Calculated properties

compound, space group, functional, remark, ΔH_mix relative to ScBiO4 (Cmmm) and ScSbO4 (Cmmm) [meV per atom]
Sc2BiSbO8, Immm, WC, doubtful: it includes the strain energy of another functional's geometry, 1.215